Task: estimate the r2SCAN result for the (01-12) surface of Nb2V3Cr (R-3m) (ending in VCr over Nb).
Answer: workfunction 3.7 eV